| Formula | Symmetry | Functional | Enthalpy of formation [eV per atom] |
|---|---|---|---|
| GeMgNa2S4 | I-42m | PET-MAD-S 1.6+D3(BJ) (machine-learned potential) | -1.23 |